CrPSe4 (space group C2/m) was studied in r2SCAN+rVV10, where its avg. NN distance at the Cr site (6 neighbors) equals 2.491 Å.
Ta2CrSe4 (space group C2/m) was studied in GGA-PBEsol, where its avg. NN distance at the Cr site (6 neighbors) equals 2.563 Å.